DFT results

Cleavage on the (100) plane of Pt (Fm-3m) (cut between atomic planes 1.97 Å apart) was studied in PBEsol on rescaled r²SCAN geometries (remark: not checked against measurements), where its relaxed work of separation (both faces together, in the 1×1 cell) equals 4.52 J/m², its rigid work of separation (both faces together, unrelaxed) equals 4.57 J/m² and its peak traction (in rigid separation, estimated at r2SCAN's peak opening) equals 33.4 GPa. (0001) cleavage through a layer of substitutional Si on Co sites in Co (P63/mmc, #194) (silicon sheet concentration 4.78/nm², equivalent to 1 in every 4 primitive planar cells, neutral supercell, split at an interlayer distance of 1.98 Å) was studied in r²SCAN on rescaled PBEsol geometries (remark: not checked against measurements), where its relaxed work of separation (both faces together) equals 3.94 J/m². Within PBEsol on rescaled r²SCAN geometries, cleavage fracture on (10-10) planes in Zn (P63/mmc, #194) (fracture between adjacent planes of atoms initially 1.51 Å apart) (remark: not checked against measurements; may depend on the slab's thickness) is found to have a relaxed work of separation (both faces together, in the 1×1 cell) of 1.75 J/m². Within r²SCAN+rVV10, cleavage fracture on (0001) planes in BN (P63/mmc, #194) (layered hexagonal structure, cleaved between atomic planes separated by 3.26 Å, each surface terminated by both B and N) (remark: not checked against measurements) is found to have a relaxed work of separation (both faces together, in the 1×1 cell) of 0.407 J/m², a rigid work of separation (both faces together, unrelaxed) of 0.408 J/m², a peak traction (in rigid separation) of 2.36 GPa and an opening at the peak traction of 0.6 Å. Within DFT-r2SCAN, cleavage fracture on (0001) planes in Al3Ni2 (P-3m1, #164) (D513 structure, cut between atomic planes 1.44 Å apart, with Al outermost on both sides) (remark: not checked against measurements) is found to have a relaxed work of separation (both faces together, in the 1×1 cell) of 3.71 J/m², a rigid work of separation (both faces together, unrelaxed) of 3.81 J/m², a peak traction (in rigid separation) of 24.9 GPa, an opening at the peak traction of 0.6 Å and a rigid work of separation per broken bond of 0.66 eV. Cleavage fracture on (110) planes in Fe (Im-3m, #229) (fracture between adjacent planes of atoms initially 1.97 Å apart) was studied in r²SCAN on rescaled PBEsol geometries (remark: not checked against measurements), where its relaxed work of separation (both faces together, in the 1×1 cell) equals 5.08 J/m², its rigid work of separation (both faces together, unrelaxed) equals 5.09 J/m² and its peak traction (in rigid separation, estimated at PBEsol's peak opening) equals 32.9 GPa. Cleavage through a sheet of Ti on Al sites in the (111) plane of Al (Fm-3m) (3.63 Ti per nm² or 1 per 4 primitive cells of the plane, neutral cell, cut between atomic planes 2.30 Å apart) was studied in r²SCAN+rVV10 on r²SCAN geometries (remark: not checked against measurements), where its relaxed work of separation (both faces together) equals 2.40 J/m². Within PBEsol on rescaled r²SCAN geometries, cleavage fracture on (311) planes in Si (Fd-3m, #227) (cleaved along a stepped path, lateral cell parameters 7.69 Å, 13.33 Å and 73°) (remark: not checked against measurements; may be of another magnetic state) is found to have a relaxed work of separation (both faces together, for the lowest structure found in r2SCAN) of 2.73 J/m². Cleavage fracture on (110) planes in SiC (F-43m, #216) (cleavage across an interplanar gap of 1.54 Å, exposing Si and C atoms on each side) was studied in DFT-r2SCAN (remark: not checked against measurements), where its relaxed work of separation (both faces together, in the 1×1 cell) equals 6.40 J/m², its rigid work of separation (both faces together, unrelaxed) equals 8.13 J/m², its peak traction (in rigid separation) equals 57.9 GPa, its opening at the peak traction equals 0.6 Å and its rigid work of separation per broken bond equals 3.40 eV. (111) cleavage through a layer of substitutional Mo on Cu sites in Cu (Fm-3m, #225) (molybdenum sheet concentration 4.52/nm², equivalent to 1 in every 4 primitive planar cells, neutral supercell, split at an interlayer distance of 2.06 Å) was studied in r²SCAN+rVV10 on r²SCAN geometries (remark: not checked against measurements), where its relaxed work of separation (both faces together) equals 3.74 J/m². Within r²SCAN+rVV10 on r²SCAN geometries, cleavage fracture on (11-20) planes in TaLiO3 (R3c, #161) (LiNbO3-type structure, a cut that shares one atomic plane's atoms between the two sides, with Li and Ta outermost on both sides) (remark: not checked against measurements; may depend on the slab's thickness; the slab may have begun to change phase, so it may depend on the thickness) is found to have a relaxed work of separation (both faces together, in the 1×1 cell) of 3.30 J/m². Within r²SCAN+rVV10 on r²SCAN geometries, cleavage fracture along a (111) sheet of H_i defects in Rh (Fm-3m, #225) (hydrogen sheet concentration 4.0/nm², equivalent to 1 in every 4 primitive planar cells, neutral supercell, split at an interlayer distance of 2.19 Å) (remark: not checked against measurements) is found to have a relaxed work of separation (both faces together) of 4.76 J/m².